Computed values

When graphite (carbon) (space group P6₃/mmc, no. 194) is calculated with HISS, the calculated band gap is 0.00 eV. In experiments on C (P63/mmc), the band gap is 0.0 eV (graphite, 0 K).